Simulation summary

| Crystal | Space group | Functional | Plasma energy [eV] | rms Fermi velocity ⟨v_F²⟩^(1/2) [×10⁵ m/s] | ρ·λ [×10⁻¹⁶ Ω m²] | Minimum plasma frequency [eV] | Largest intraband plasma frequency [eV] | ρ_0λ along the best axis [×10⁻¹⁶ Ω m²] |
|---|---|---|---|---|---|---|---|---|
| Cu6AuGe | P-6m2 | DFT (r2SCAN) | 5.94 | 7.55 | 11.4 | 5.41 | 6.87 | 8.68 |
| PtAg2Au9 intermetallic | P4/mmm | DFT (r2SCAN) | 6.46 | 10.7 | 13.4 | 6.39 | 6.49 | 13.3 |